DFT results

Task: estimate the PBEsol on r²SCAN geometries result for the model's only W atom bonded to seven W, two O and one Al in the electrode in a stack of amorphous Al2O3 between W(110) electrodes with 6.2 more O per nm² (remark: atoms' shifts narrowly missed their lab check; one small model of the interface; the stack has a lower, rebuilt form).
Answer: frozen-orbital (initial-state) W 4f binding-energy shift w.r.t. the average in the interior of the electrode 0.24 eV